According to r²SCAN, LiSr2Nb3O10 (space group I-4m2, No. 119) has an incompressibility of 86 GPa.